sodium thallium oxide NaTlO2 [R-3m], temperature: 600, bands: hse06, doping: 21 by r2SCAN's bands fitted to HSE06's (with spin-orbit coupling) => band gap of the bands used, in HSE06 with spin-orbit coupling, negative for an overlap 1.80 eV
tungsten disilicide (WSi2) [Fddd] by r2SCAN's bands fitted to HSE06's (with spin-orbit coupling) => band gap of the bands used, in HSE06 with spin-orbit coupling, negative for an overlap -0.29 eV
gamma-lithium nitride, temperature: 600, bands: hse06, doping: 21 by r2SCAN's bands fitted to HSE06's (with spin-orbit coupling) => band gap of the bands used, in HSE06 with spin-orbit coupling, negative for an overlap 4.93 eV
Nb3Ti3SbTe13 [R3m], temperature: 600, bands: hse06, doping: 21 by r2SCAN's bands fitted to HSE06's (with spin-orbit coupling) => band gap of the bands used, in HSE06 with spin-orbit coupling, negative for an overlap 0.86 eV
MoHfTeSe3 [P-3m1], temperature: 300, bands: hse06, doping: 20 by r2SCAN's bands fitted to HSE06's (with spin-orbit coupling) => band gap of the bands used, in HSE06 with spin-orbit coupling, negative for an overlap 0.17 eV
ScCdCuTl2Te4 [R3m], temperature: 600, bands: hse06, doping: 19 by r2SCAN's bands fitted to HSE06's (with spin-orbit coupling) => band gap of the bands used, in HSE06 with spin-orbit coupling, negative for an overlap 0.75 eV
HgCu2SiS4 [I-4], temperature: 600, bands: hse06, doping: 21 by r2SCAN's bands fitted to HSE06's (with spin-orbit coupling) => band gap of the bands used, in HSE06 with spin-orbit coupling, negative for an overlap 1.99 eV
ordered Mg0.5Cd0.5Sb2 [F222], temperature: 600, bands: hse06, doping: 19 by r2SCAN's bands fitted to HSE06's (with spin-orbit coupling) => band gap of the bands used, in HSE06 with spin-orbit coupling, negative for an overlap 0.93 eV
lithium thallium sulfide LiTlS [P4/nmm], temperature: 900, bands: hse06, doping: 19 by r2SCAN's bands fitted to HSE06's (with spin-orbit coupling) => band gap of the bands used, in HSE06 with spin-orbit coupling, negative for an overlap 1.46 eV
Ga2ZnSiN4 [I-4], temperature: 300, bands: hse06, doping: 19 by r2SCAN's bands fitted to HSE06's (with spin-orbit coupling) => band gap of the bands used, in HSE06 with spin-orbit coupling, negative for an overlap 3.72 eV
copper gold vanadium selenide Cu2AuVSe4 [P31], temperature: 600, bands: hse06, doping: 19 by r2SCAN's bands fitted to HSE06's (with spin-orbit coupling) => band gap of the bands used, in HSE06 with spin-orbit coupling, negative for an overlap 1.58 eV
copper molybdenum oxide Cu2MoO4 [P2/c], temperature: 900, bands: hse06, doping: 19 by r2SCAN's bands fitted to HSE06's (with spin-orbit coupling) => band gap of the bands used, in HSE06 with spin-orbit coupling, negative for an overlap 2.13 eV